Calculations on a single Sb adatom at a close-packed step of Au(100) with transition-state theory on RPBE with r2SCAN+rVV10's prefactor (remark: the same calculation in r2SCAN+rVV10 missed its lab check on barriers) yield a terrace hopping rate per path at 25 °C of 0.019 s⁻¹, a terrace hopping rate per path at 100 °C of 13 s⁻¹, a terrace hopping rate per path at 250 °C of 21000 s⁻¹ and a terrace hopping rate per path at 400 °C of 1.3e+06 s⁻¹. Calculations on AlN:Sb (P63mc, [Sb] = 1.3×10²¹ cm⁻³, 2.78% of N sites) (periodically doped with neutral impurities, r2SCAN cell parameters from before doping, excluding SOC) with DFT-r2SCAN (remark: not checked against measurements) yield a VBM energy of the doped crystal relative to the pristine VBM, after alignment at the host cores of -0.167 eV, a spectral weight PKm(k) of the valence band edge state of 84 %, a Sb character at the top of the valence band of 1.8 %, a conduction-band shift ΔEc relative to the undoped crystal, aligned at the host cores of -0.087 eV, a Bloch spectral weight of the CB edge of 84 % and a Sb character of the CBM of 0.8 %. Calculations on a Zn_In center in bixbyite In₂O₃ (In site with 6 O ligands, mean bond length 2.19 Å, net spin moment 2 μB when the charge is +1 and 1 μB when it is 0) with DD-r2SCAN (remark: the same atoms are lower as another defect; from an extrapolated curve; such barriers missed their lab check, and real ones can be far lower) yield a classical barrier to electron trapping by the defect in charge state +1, from configuration-coordinate curves of 0.29 eV. With r2SCAN+rVV10, we obtain for the etch step (*Ge)GeF3 + HF(g) → *GeH + GeF4(g) (HF breaking the last Ge-Ge back bond; once the site has reacted with 2 F2) on Ge(110), with one F on each top Ge atom (1.36 nm² cell) (remark: not checked against measurements) an E_ads = E(surface + reactant) − E(surface) − E(reactant) of -0.27 eV. Calculations on a surface Cu atom (bonded to H and 9 Cu, and to Si of the adsorbate; 0.1 Å above the adsorbate-free surface's top heavy atom) beside the adsorbed product of the step SiH3* → SiH2* + H* (earlier: SiH4 dissociates at its bond to H) on clean Cu(111) surface (surface coverage 1.14 nm⁻²) with r2SCAN on r2SCAN+rVV10 geometries (remark: the product may have lower forms) yield a ground-state q_Bader(Cu) of 0.05 e and a Cu Bader charge (core-hole state, incl. hole charge) of 0.57 e. Calculations on TS2 of Si-N bond scission in the Si(OH)₃-NHSiH₃ cluster (silicon nitride model) under aqueous acid hydrolysis by H₃O⁺ (1 further explicit water, etchant at 1 mol/L, associative path; at this point: Si-N breaks and H transfer) with B3LYP-D4/C-PCM yield a Si-N bond distance (bond to the leaving group) of 2.675 Å and a magnitude of the imaginary wavenumber of 192 cm-1. Calculations on a Zn atom (bonded to 4 O at 1.98 to 2.02 Å) in amorphous In-Ga-Zn oxide (In:Ga:Zn = 1:1:2) (defect-free, quenched sample 8) with DFT-r2SCAN (remark: such values missed their lab check; a learned potential made the glass) yield a ⁶⁷Zn NQCC (C_Q) of -11.4 MHz and an electric-field-gradient (EFG) asymmetry η of 0.44. Calculations on the reaction MoH2(Cp)* → MoH(Cp)* + H* on Mo/Si-terminated tetragonal MoSi2(110) with r2SCAN+rVV10//rev-vdW-DF2 (remark: the same calculation in rev-vdW-DF2 missed its lab check) yield a barrier height from the adsorbed reactant to the transition state of 0.36 eV. With DFT-r2SCAN, we obtain for C(311) (Fd-3m) (slab t = 18.2 Å, (1×1) relaxed, layer spacing at cut d = 0.80 Å, C site 0.91 Å below top atom) an outward displacement from the ideal bulk position of 0.06 Å, a lateral displacement relative to the bulk-terminated position of 0.04 Å, a partial charge from Bader analysis of 0.04 e and a minimum C-C distance of 1.49 Å. Calculations on a Ga atom (bonded to 3 O and 1 H; to 4 O without the defect; 1.43 Å from the defect) at an O vacancy with one H 2.1 Å away (charge -1; as H on metal; the missing O was bonded to 2 Ga and 1 Zn; the metals nearest to the vacant site are Ga at 1.4 Å, Ga at 1.4 Å, Zn at 1.9 Å, Ga at 3.8 Å and In at 3.8 Å) in a-InGaZnO₄ at a low density of 5.24 g/cm³ with HSE06 on r2SCAN geometries (remark: such values missed their lab check; a learned potential made the glass; metals trap two of the electrons, and in HSE06 such forms are almost never as stable as charge +1) yield a C_Q (e²qQ/h) of ⁷¹Ga of -12.0 MHz. With dielectric-dependent r2SCAN hybrid on r2SCAN geometries, we obtain for interstitial Ni at the Si core of the vacancy-type Frank partial dislocation in CSi (P6₃mc) (4H polytype, b = 1/4[0001], line direction ⟨11-20⟩, fault plane (0001), lowest-energy core found, one defect every 12.3 Å along the line) (remark: the same calculation in r2SCAN missed its lab check in Si; the clean core has a lower form, which was corrected for; the core shifts or is rebuilt, so it depends on the defects' spacing) a binding energy to the dislocation (positive = attractive) for a mid-gap Fermi level, charge state +1 at the core and 0 in the bulk of 2.41 eV. With rev-vdW-DF2, we obtain for H₂O₂* dissociation to 2 OH* on the Rh(111) surface covered with 3.0 CH₂CHCH₂ per nm² (periodic surface cell of 1.01 square nanometres) (remark: this method missed its lab check on clean surfaces' barriers; the clean surface's value is doubtful) a transition-state destabilisation relative to the clean surface, both energies referenced to the gas (positive = less stable) of 0.03 eV. Calculations on CdTe (F-43m) (under [110] uniaxial compressive stress) with DFT-PBEsol (remark: past the first instability in r2SCAN) yield a true compressive stress at 12% compression of 5.70 GPa, a true compressive stress at 14% compression of 7.02 GPa, a true compressive stress at 16% compression of 8.31 GPa, a true compressive stress at 18% compression of 9.83 GPa, a true compressive stress at 20% compression of 11.0 GPa and a true compressive stress at 21% compression of 11.3 GPa. Calculations on layered hexagonal (held flat) ZnO with Li on 16.7% of the cation sites and Y on 16.7% of the cation sites (stress-free, one quasi-random Zn32Li8Y8O48 cell) with r2SCAN+rVV10 yield a cell volume normalized per cation site of 23.77 Å^3 and a c/a lattice parameter ratio of 1.294. Calculations on the reaction Ni(dmap)2* → Ni(CH3N(CH3)CHCH(CH3)O)(dmap)* + H* on Ni/Si-terminated NiSi(111) precovered with 5.2 Cl per nm² (1.54 nm² cell, dmap: 1-dimethylamino-2-propoxide) with rev-vdW-DF2 (remark: this method missed its lab check on clean surfaces' barriers; the layer rearranges into a higher form than its reference, and a lower one may exist; the search may have missed a lower arrangement of the layer) yield a barrier height from the adsorbed reactant to the transition state of 1.16 eV and an Ea,app (from the gas-phase reactant) of -1.55 eV. With DFT-r2SCAN, we obtain for an H atom (neighbours In at 1.94 Å (which has 5 O), In at 1.99 Å (5 O); nearest O at 2.60 and 2.74 Å) at interstitial H (charge -1; as H on metal; nearest metals In at 1.9 Å, In at 2.0 Å, In at 2.9 Å, In at 3.1 Å and In at 3.3 Å) in amorphous indium zinc oxide with an atomic In:Zn ratio of 5:1 (remark: such values missed their lab check, which had only other elements; a learned potential made the glass; usually not the lowest form at this charge; includes a lasting rearrangement of the glass) a ²H QCC (C_Q) of 0.044 MHz and an electric-field-gradient (EFG) asymmetry η of 0.31. With ωB97M-V/C-PCM//B3LYP-D4, we obtain for HF₂⁻-induced Si–Si cleavage of SiH(SiH₃)₂-SiH₃ in water (cluster model for Si) (1 explicit waters beyond the reactants, c(etchant) = 1 mol/L, associative) (remark: this method missed its lab check; no saddle was found, so a constrained structure stands in for it; with so few waters the separated reactants lie too high, so the etchant seems too reactive) a G(TS2) − G(separated reactants) for the Si–Si bond-breaking step at 25 °C of 114.3 kJ/mol. With PBEsol ΔSCF on HSE06 geometries, we obtain for a Hf atom (bonded to 6 O at 2.02 to 2.26 Å; 3.1 Å from the defect's centre; 3.6 Å into the amorphous HfO2 from the interface) at an O vacancy with added S (charge +6; 2.2 Å into the amorphous HfO2 from the interface) in a stack of HfO₂ on In₂O₃ (both amorphous) (remark: atoms' shifts narrowly missed their lab check; one small model of the interface; includes a wider rearrangement of the stack; the frozen core made Hf's shifts 21% too large in test molecules) a Hf 4f binding energy shift relative to the average inside the defect-free amorphous HfO₂ of 0.67 eV, an initial-state part of ΔEB(Hf 4f) w.r.t. the mean EB of interior sites in amorphous HfO₂ with the defect absent of 0.74 eV and a final-state contribution to the Hf 4f core-level shift relative to the mean line inside defect-free amorphous HfO₂ of -0.07 eV. Calculations on the recoil ejection of WF from the surface of initially bare W(110), then modified (added F: 1.2 per nm²) (kick along the outward normal to the group WF as a whole with ligands that it shared with its neighbours, which has 10 W-W and 1 F-W bonds to the surface and whose W lies 1.62 Å below the highest atom, 0.85 nm² cell at 0 K, one trajectory after a recoil of 11.43 eV) with r2SCAN molecular dynamics yield a net rise of the WF over the first 16.26 fs of 0.530 Å, a net rise of the WF over the first 33.6 fs of 1.05 Å, a net rise of the WF over the first 51.79 fs of 1.54 Å, a net rise of the WF over the first 72.48 fs of 2.03 Å, a net rise of the WF over the first 98.46 fs of 2.54 Å and a net rise of the WF over the first 131.09 fs of 3.04 Å. With harmonic transition-state theory on optB88-vdW//rev-vdW-DF2, we obtain for the reaction Al(dmap)* → Al* + dmap* on Al/Cu-terminated η2-CuAl(001) (axes b < c < a) (dmap: 1-dimethylamino-2-propoxide) (remark: the same calculation in rev-vdW-DF2 missed its lab check on barriers; DFT didn't follow the whole path) a log₁₀ of the forward rate constant kf (s⁻¹) at 200 °C of 0.4, a log₁₀ of the forward rate constant kf (s⁻¹) at 300 °C of 2.6, a log₁₀ of the forward rate constant kf (s⁻¹) at 400 °C of 4.2 and a log10 of the backward rate constant in site⁻¹ s⁻¹ at 300 °C and unit coverages of 4.1. With PBEsol on rescaled r2SCAN geometries, we obtain for an additional O atom in a-Ni₅₀Ta₅₀ (averaged over models, preferred site half filled, in equilibrium with ³O₂ as an ideal gas) (remark: not checked against measurements; the glass itself settled at a site, which makes this unsure; a most stable site has a host atom moved to another place, and a lower one may have been missed; a learned potential made the glass) a log₁₀(p/bar) of the gas at 25 °C of -122.5, a log₁₀(p/bar) of the gas at 100 °C of -95.9 and a log₁₀(p/bar) of the gas at 400 °C of -49.1. Calculations on Al₃Ta (I4/mmm) (D0₂₂, (001)[110] shear, other stress components relaxed) with RPBE yield a true stress in shear at 1.4% strain of 1.39 GPa, a true stress in shear at 3.5% strain of 3.46 GPa, a true stress in shear at 7% strain of 6.78 GPa, a true stress in shear at 10.5% strain of 9.81 GPa, a true stress in shear at 14% strain of 12.4 GPa and a true stress in shear at 17.5% strain of 13.9 GPa. With binary-encounter-Bethe (BEB) theory on G0W0 levels//ωB97X-D3(BJ), we obtain for gaseous Mo(NtBu)(NH2) (name: amido(tert-butylimido)molybdenum) (remark: not checked against measurements) an ionization rate constant Kiz for Maxwellian electrons at Te = 2 eV of 1.2e-15 m³/s, an ionization rate constant Kiz for Maxwellian electrons at Te = 3 eV of 7.6e-15 m³/s, an ionization rate constant Kiz for Maxwellian electrons at Te = 5 eV of 4e-14 m³/s and an ionization rate constant Kiz for Maxwellian electrons at Te = 10 eV of 1.8e-13 m³/s. Calculations on a perovskite-type BaTiO₃/BaZrO₃ superlattice with (111) interfaces (1 and 1 cation planes in turn, stress-free, space group Fm-3m, pseudocubic axes a ≤ b ≤ c) with r2SCAN+rVV10 (remark: not checked against measurements) yield a unit-cell dimension a of 4.085 Å, a b-axis length of 4.085 Å, a unit-cell edge length c of 4.085 Å, a formula-unit volume of 68.15 Å^3 and an average inter-octahedral bond angle at the shared anions of 180.0 deg.